Computed values

| crystal | space group | case | theory | result |
|---|---|---|---|---|
| CuAlSSe | I2_12_12_1, #24 | - | PET-MAD-S 1.6 (machine-learned potential) | volume 19.9 Å³/atom |
| SrNiF6 | R-3m, #166 | P = 8 GPa | M11 | computed smallest direct gap 9.637 eV |